DFT results

ordered Mg0.5Zn1.5RhSi in P3m1, neutral zinc vacancy defect (next to 4 Rh, 3 Si and 4 Zn), 32-atom supercell; HSE06 hybrid DFT; DOS within ~0.4 eV of EF 0.247 states/eV per atom
S1 Se1 Te1 Zn3 in Imm2, (100) slab, 6.0 Å slab; r²SCAN+D3(BJ); electron affinity 3.52 eV
Sc1 Ta8 in I4/mmm; DFT-LDA; DOS within ~0.4 eV of EF 1.399 states/eV per atom
LaSc3Zn4 in P4/mmm, neutral Sc vacancy (site 3 of 3), 32-atom cell; r2SCAN meta-GGA; avg. 1NN radial relaxation around the defect (+ outward, − inward) -0.398 angstrom; maximum host-atom displacement Δr_max 0.409 angstrom